Calculated properties

Q: What does GGA-PBEsol give for the GaInAs2 (100) surface (P-4m2) (6.2 Å thick)?
A: The ionization potential (IP) is 4.85 eV.